Calculated properties

r²SCAN gives rhombohedral La4ScTe5 (space group R-3m) a mass per unit volume of 6.35 g/cm³, an E_compound − E_competing phases of 30 meV/atom, a cohesive energy per atom of 4.82 eV per atom and a D(EF) of 0.72 per eV per atom.
r²SCAN predicts that orthorhombic La4Ni3Ir (space group Pmm2) has a mass per unit volume of 8.30 g/cm³, an E_compound − E_competing phases of 22 meV/atom, a cohesive energy per atom of 5.01 eV per atom and a D(EF) of 0.71 per eV per atom.
r²SCAN predicts that Gd2HfS5 (space group Pnma) has a mass per unit volume of 6.59 g/cm³, an E_compound − E_competing phases of -11 meV/atom and a cohesive energy per atom of 5.81 eV per atom.
r2SCAN+rVV10 gives monoclinic ordered Mg0.5Cd0.5Te0.75Se0.25 (space group C2) a mass per unit volume of 4.75 g/cm³, an E_compound − E_competing phases of 42 meV/atom and a cohesive energy per atom of 2.91 eV per atom.
r²SCAN predicts that cubic VNi6Ge (space group Fm-3m) (no spin) has a mass per unit volume of 9.02 g/cm³, a cohesive energy per atom of 4.72 eV per atom and a D(EF) of 1.10 per eV per atom.
r²SCAN predicts that ZnAlBS4 (space group I-4) has a mass per unit volume of 2.93 g/cm³, an E_compound − E_competing phases of 28 meV/atom and a cohesive energy per atom of 4.19 eV per atom.
r²SCAN predicts that monoclinic Fe5Ni2ZnSb16 (space group P2/m) has a mass per unit volume of 7.81 g/cm³, an E_compound − E_competing phases of 86 meV/atom, a cohesive energy per atom of 3.10 eV per atom and a D(EF) of 0.31 per eV per atom.
r²SCAN gives tetragonal Zr2BN (space group P4/mmm) a mass per unit volume of 6.49 g/cm³, an E_compound − E_competing phases of 85 meV/atom, a cohesive energy per atom of 6.91 eV per atom and a D(EF) of 0.20 per eV per atom.